First-principles data

According to PBE+U, monoclinic BaBi2Co2O7 (space group #5) has a largest on-site spin moment of 2.950 μB.